First-principles data

Formula  Symmetry  Case  Theory  Result
orthorhombic LiCuVO$_4$  -  (123) face, outermost layer O, subsurface half a plane of Li, V, 2 O, O, O, LiCu$_2$ and O  DFT (r2SCAN)  E$_{surf}$ 0.9 J/m²
tetragonal Cu$_3$Ga$_3$SiSe$_8$  P-4  fluorine at the selenium position, site 4h at 0.25 0.25 0.39  r2SCAN with HSE06 band edges  emission linewidth at 300 K for hole capture by the 0 charge state 0.38 eV